| Crystal | Space group | Case | Method | Remark | Result |
|---|---|---|---|---|---|
| Ti_Ru substitutional defect in amorphous Ru72B28 | - | mean over sites | r2SCAN | not checked against measurements; a learned potential made the glass; some hops differ from the host atom's; only 1 site gave a value; sites were chosen for an easy hop of the host's atom | binding energy to a neighbouring Ru vacancy (positive if they attract) 0.04 eV |
| amorphous indium-gallium oxide (1:1 In:Ga) | - | O atom (neighbours Ga at 1.92 Å (which has 5 O), In at 2.11 Å (5 O), In at 2.23 Å (6 O), In at 2.40 Å (4 O); 2.73 Å from the defect) at an O vacancy (charge 0; the missing O was bonded to 2 In and 1 Ga; nearest metals Ga at 1.6 Å, In at 2.0 Å, In at 2.3 Å, In at 3.6 Å and In at 3.7 Å), 1 eV broadening, energy scale calibrated to ZnO's measured peak | r2SCAN with half a core hole | not checked against measurements; a learned potential made the glass | peak cross-section of the O K-edge absorption (1st of 3 peaks) 0.91 Mb; peak cross-section of the O K-edge absorption (2nd of 3 peaks) 1.21 Mb; peak cross-section of the O K-edge absorption (3rd of 3 peaks) 0.85 Mb |
| reaction Ru(EtCp)* → Ru(cyclo[C(CHCH3)CHCHCHCH])* + H* on Ru(0001) | - | - | harmonic transition-state theory on r2SCAN+rVV10//rev-vdW-DF2 | the same calculation in rev-vdW-DF2 missed its lab check on barriers; an adsorbate's ring lies on the surface, and has nearly left its metal | log10 of the backward rate constant in s⁻¹ (300 °C, per site at unit coverages) 5.1 |
| ZB indium(III) phosphide | - | nitrogen interstitial, neutral, 1 unpaired electron | HSE06 (partly with r2SCAN force constants) + T-matrix | not checked against measurements; leaves out scattering by the defect's spin or reorientation; from a small supercell, whose images affect the defect strongly; rough, as an atom is too loosely held to be harmonic | lowest resonant phonon-scattering frequency (sharp or broad, from the scattering phase shifts) 1.4 THz |
| one O atom on suspended monolayer hexagonal BN with a tetravacancy of one N and its three bonded neighbours | - | - | HSE06-D3(BJ) on r2SCAN+rVV10 geometries | barely checked against measurements | binding energy (at its deepest site, against the free atom, positive if bound) 4.88 eV |
| ordered Hf0.5Zr0.5O2 | Pc, monoclinic | vacancy on the oxygen sublattice adjacent to the hydrogen interstitial, on the O site with 1 Hf + 2 Zr neighbours at a mean 2.11 Å, net spin 1 μB at charge -2 and 0 μB at charge -3 | HISS | a lower electronic state was found; such values missed their lab check | vertical photoionization energy (electron release from charge -3) 1.43 eV |
| baddeleyite (zirconium dioxide) | - | gallium-on-zirconium substitution adjacent to a gallium-on-zirconium substitution, charge 0, atom: Ga with 6 O at 1.88 to 2.40 Å, part of the defect | r2SCAN | - | Bader charge of Ga (ground state) 1.97 e |
| Ge(100)-(2×1), with one SH and one H on each dimer, and every SH on the same side of the row | - | etch step (*Ge)2(*GeH)Ge(SH) + H2O(g) + H2O(g) → (*Ge)2Ge(OH)(SH) + *GeH2 + H2O(g) (H2O breaking the Ge-Ge dimer bond, with a second H2O as the proton's relay), at a site where one Ge atom starts bonded to S at 2.26, Ge at 2.45, Ge at 2.46, Ge at 2.50 Å, 1.28 nm² cell | r2SCAN+rVV10 | - | zero-point correction to the activation barrier (from the adsorbed state) -0.04 eV; zero-point correction to the transition-state energy (relative to the separated reactants) 0.15 eV; zero-point correction to the co-adsorption energy of both molecules before reaction 0.19 eV; zero-point correction to the reaction energy (from the separated reactants to the separated products) -0.01 eV |
| bare TiC(100) | - | ordered monolayer of the thiol C12H26S (R-SH → RS* + ½ H2, R = dodecyl), 3.57 molecules per nm², 1 per cell | BEEF-vdW on rev-vdW-DF2 geometries | this kind of calculation missed its lab check; such changes were mostly too negative | change in work function on coating -1.69 eV |
| Sb monomer on Al(110) | - | - | transition-state theory on PBEsol with r2SCAN+rVV10's prefactor | the same calculation in r2SCAN+rVV10 missed its lab check on barriers; the prefactor is assumed, and may be tenfold off | rate per path of exchange with a surface atom (25 °C) 0.43 s⁻¹; rate per path of exchange with a surface atom (100 °C) 130 s⁻¹; rate per path of exchange with a surface atom (250 °C) 90000 s⁻¹; rate per path of exchange with a surface atom (400 °C) 3.3e+06 s⁻¹ |
| Ga/β-Mo2N(001) (single adatom, clean surface) | - | - | rev-vdW-DF2 | - | distance to the nearest N atom (at the easiest hop's saddle) 2.33 Å; height above the clean surface's outermost atom (at the easiest hop's saddle) 1.85 Å; Bader charge (at the easiest hop's saddle) 0.12 e; magnitude of its Hirshfeld spin moment (at the easiest hop's saddle) 0.00 μB |
| monoclinic ordered Ga0.125Al0.875N | Cm, monoclinic | gadolinium-on-gallium substitution, an ordered alloy | r2SCAN with HSE06 band edges + a polaron self-interaction correction | - | zero phonon line (electron capture at charge +1) 4.65 eV; relaxation energy (electron capture at charge +1) 0.64 eV; mean phonon energy (electron capture at charge +1) 71 meV; lower bound on the Huang Rhys factor (electron capture at charge +1) 9.1; classical barrier to nonradiative capture (electron capture at charge +1) 6.27 eV; emission width at 300 K (electron capture at charge +1) 0.53 eV |
| an extra H atom in amorphous Ru70Ta30 | - | in one cell, at the most stable site, with nearby atoms Ru 1.79, Ru 1.88, Ta 2.11, Ta 2.24 Å away | r2SCAN | a learned potential made the glass | Bader charge of H -0.34 e; rough partial volume of H 2.1 Å³; largest displacement of a host atom (one of Ta) 0.13 Å |
| aqueous conversion of [Hg(C2H7NO)(OH)]⁺ (T-shaped, singlet, ligand bound by 1 alcohol OH and 1 amine N, protonated at coordinated alcohol O) to [Hg(C2H7NO)(OH)(H2O)2]⁺ (seesaw, singlet, ligand bound by 1 amine N, protonated at alcohol O) | - | balanced by liquid water; ligand, in any protonation state: ethanolamine | ωB97M-V/SMD//B3LYP-D4 with 12 explicit outer waters and a learned potential's vibrations | not checked against measurements; unsure by about 10 kJ/mol | standard Gibbs energy change at 25 °C 7.0 kJ/mol |
| bare tetragonal SrTiO3(001), TiO2-ended | - | ordered monolayer of the carboxylic acid C11H5F17O2 (R-COOH → RCOO* + H*, R = 1H,1H,2H,2H-perfluorodecyl, H* on a surface anion), 2.2 molecules per nm², 2 per cell | rev-vdW-DF2 | - | number of gauche bonds in the tails 1 per cell; mean number of bonds to the surface 2.5 per molecule; mean bond length from the molecule's O to the surface's Ti 2.08 Å; bond length from the molecule's F to the surface's Ti 2.39 Å |
| the reaction Rh(CH2CHCH2)(CO)* → Rh(CH2CHCH2)* + CO* on Si-terminated MnP-type RhSi(011) (axes b < a < c) precovered with 6.3 Cl per nm² | - | 1.58 nm² cell | RPBE//rev-vdW-DF2 | the barrier may be far too high, as the path may not begin at the reactant's lowest pose; it binds differently on the clean surface; the clean surface's value is doubtful | energy of the transition state less that on the clean surface, both relative to the gas 0.76 eV |